First-principles data

Mg1 P2 Zn2 [P-3m1, no. 164]
functional: TM
remark: doubtful: the cell isn't fully relaxed
volume: 17 Å^3/atom